Computed values

Formula	Symmetry	System	Method	Remark	Result	observed
intermetallic Co2PtAl4	Imm2	-	HSE	-	electronic DOS in a window of about ±0.2 eV centered on the Fermi energy 0.237 states/eV per atom	-
GeTi2C2Sn	I-4m2	-	GGA-PBEsol	-	cell volume per atom 16.8 Å^3/atom	-
chalcopyrite-type zinc germanium phosphide	-	-1% equibiaxial strain in (110)	GAM	-	direction-averaged hole mass mh (harmonic mean) 0.266 mₑ; strain energy 2.398 meV atom⁻¹; average in-plane stress (tensile positive) -1.778 GPa	unstrained ZnGeP2 (I-42d): hole mass 0.5 m_e (260 to 430 K, transport)
intermetallic RhPdIn2	Fm-3m	-	PET-OMat-S (machine-learned potential)	without LO-TO splitting	highest optical phonon frequency at Γ 146 1/cm	-
intermetallic HfV4Mo	Cmmm	-	HISS	-	calculated energy gap 0.00 eV	-
intermetallic Nb3Ta2Mo2	R-3m	-	GGA-PBEsol	-	lowest zone-center optical phonon frequency (negative if imaginary) 116.2 1/cm	-
CeIn2	Cmmm	-	GGA-PBEsol	-	lattice parameter a 4.973 Å; lattice constant b 8.622 Å; c 3.551 Å; crystal density 8.065 g/cc; average nearest-neighbor distance ⟨dNN⟩ 3.040 Å	-
lead tin selenide Pb3SnSe4	I4/mmm	-	vdW-DF-cx	doubtful: it includes the strain energy of another functional's geometry	heat of formation -0.59 eV/atom	-
wurtzite-stannite Ag2HgGeS4	-	-	CAM-B3LYP	-	calculated minimum vertical band gap 4.068 eV	-
C20H10N4O2	P-1	under 1 GPa	r²SCAN+rVV10	-	CBM effective mass 1.66 mₑ	-
rubidium molybdenum bromide RbMoBr6	R-3m	-	AM05	-	electronic DOS in a window of about ±0.2 eV centered on the Fermi energy 0.696 states/eV per atom; near-EF spin polarization 98.72 %; largest on-site spin moment 0.837 μ_B	-
Mo4Cr3WMn4Ga4	P-43m	constrained to the Mo4Cr3WMn4Al4 lattice	AM05	-	electronic DOS in a window of about ±0.4 eV centered on the Fermi energy 0.857 states/eV per atom; near-EF spin polarization -40.05 %; largest on-site spin moment 1.282 μ_B	-